Within DFT-PBEsol, MgAu3 [Pm-3m] is found to have a theoretical band-gap energy of 0.0 eV. Within PBE+U, AgMnRhF6 [P42nm] is found to have an a-axis length of 5.087 Å and a cell length c of 10.08 Å. Within DFT-PBEsol, TaPtAl2 [Pmc21] is found to have a first-shell Ta bond distance (max.) of 2.937 Å. NiCoB [Ima2] ((001)-plane biaxial strain: +0.8%) was studied in PET-OMat-S (machine-learned potential), where its V/N equals 9 Å³ per atom. Ni2CoFeB4 [Pmm2] was studied in DFT-PBE, where its net spin moment equals 0.2 μB/atom. Within DFT (LDA), CsKO [F-43m] (-0.8% biaxial strain in the (111) plane) is found to have an energy difference ΔE with respect to the unstrained lattice of -0.115 meV/atom and a direction-averaged in-plane stress σip (positive for tension) of 0.092 GPa. cubic RbCdF3 [Pm-3m] was studied in PET-MAD-S 1.6 (machine-learned potential), where its V/N equals 17 Å³ per atom. Within SevenNet-l3i5 (machine-learned potential), a sheet of PtS2 is found to have a min. optical phonon freq. at Γ (imag. as negative) of 248.2 cm^-1. Within PET-OMat-S (machine-learned potential), Sn2ZnNi [P-3m1] (under an applied pressure of 5 GPa) (remark: without LO-TO splitting) is found to have a top zone-centre optical mode of 254 cm^-1. CdZnCa4Li2 [R-3m] ((0001)-plane biaxial strain: +1.5%) was studied in DFT-PBEsol, where its density of states within about 0.2 eV of the Fermi energy equals 0.976 states/eV per atom, its energy difference ΔE with respect to the unstrained lattice equals 1.740 meV/atom and its direction-averaged in-plane stress σip (positive for tension) equals 0.754 GPa. Within DFT-PBEsol, SnGe2S3 [P3m1] (remark: doubtful) is found to have a VRH Poisson's ratio of 0.248, a polycrystalline longitudinal sound velocity of 4.401 km s⁻¹, a vt (polycrystal) of 2.547 km s⁻¹ and a Debye temperature from elastic constants of 307.0 K. CsGeI2Br [Pmmm] (+1% uniaxial strain parallel to [100]) was studied in DFT-PBEsol, where its hole effective mass (harmonic mean over directions) equals 0.306 mₑ, its energy difference ΔE with respect to the unstrained lattice equals 0.304 meV/atom and its axial stress under uniaxial loading (tensile positive) equals 0.272 GPa. Mn2OTe [R-3m] was studied in DFT-PBE (remark: doubtful: the average over energy may be far from the value at the Fermi level itself, and can even change the other way), where its density of states within about 0.2 eV of the Fermi energy equals 0.267 states/eV per atom. Within GW (G₀W₀@PBE), Ga3InSe2S2 [P3m1] is found to have a theoretical band-gap energy of 1.9 eV. Within DFT-PBEsol, AlGaIn2O6 [R3] is found to have a CBM effective mass of 0.23 mₑ. Within rev-vdW-DF2, ZrMoSe4 [P-6m2] is found to have an a-axis length of 3.490 Å, a cell length c of 12.94 Å, a volumetric mass density of 6.122 g cm⁻³, an average nearest-neighbor distance ⟨dNN⟩ of 2.625 Å, a shortest Se–neighbor distance in the first coordination shell of 2.583 Å and a first-shell Se bond distance (max.) of 2.668 Å. As measured, unstrained WO3 (P21/c) has a smallest direct gap of 3.5 eV (direct optical gap, photoelectrochemical). γ-WO3 (+1.6% uniaxial strain parallel to [001]) was studied in DFT-PBE (remark: doubtful: the cells may differ in a second way, such as a distortion that only some of them made, so their differences needn't come from the stated change), where its theoretical min. direct gap equals 1.135 eV. Within MACE-MPA-0 (machine-learned potential), FeMnB2 [P21/m] ((001)-plane biaxial strain: +0.5%) is found to have a V/N of 8 Å³ per atom. Within PET-MAD-S 1.6+D3(BJ) (machine-learned potential), TaBiF8 [Cmmm] is found to have a V/N of 13 Å³ per atom. Within DFT-r2SCAN, BaLaPI2 [P-6m2] (under an applied pressure of 6 GPa) is found to have a theoretical band-gap energy of 0.2 eV. AlGaAg2O4 [P-6m2] was studied in DFT-PBE, where its V/N equals 12 Å³ per atom. Within PW91, AlCr2VO6 [R3] (biaxially strained by +2% in the (0001) plane, cell otherwise fixed) (remark: not the ground state) is found to have a net spin moment of 0.8 μB/atom. Within DFT-PBEsol, SnGe2Si3N8 [Pm] is found to have a min. optical phonon freq. at Γ (imag. as negative) of 83.76 cm^-1, a relative permittivity εr (electronic contribution, averaged over directions) of 4.986 and a directionally averaged long-wavelength refractive index of 2.233. Within rev-vdW-DF2, MoWS4 [P-6m2] (remark: without LO-TO splitting) is found to have a top zone-centre optical mode of 460 cm^-1.